compound  space group  method  R at λ = 450 nm [%]  R at λ = 550 nm [%]  R at λ = 633 nm [%]  R at λ = 650 nm [%]
MgPd<sub>8</sub>  I4/mmm  DFT (r2SCAN)  63  67  70  70